calcium iodide (CaI₂) [Pnnm, No. 58] by PBE → effective mass of electrons 0.68 m_0
B₄C₃ [R-3m, No. 166] by PET-OMAD-S (machine-learned potential) → formation enthalpy 0.24 eV per atom
TiMoC [I-4m2] by r2SCAN (remark: doubtful) → ρ0λ along c 15.44 10⁻¹⁶ Ω m²
HfSiC2 [P3m1] by PET-MAD-S 1.6 (machine-learned potential) → Voigt–Reuss–Hill shear modulus 85.54 GPa, Hill-averaged Young's modulus 219.4 GPa, c11 292.7 GPa, c12 102.0 GPa, c13 112.7 GPa, c33 274.2 GPa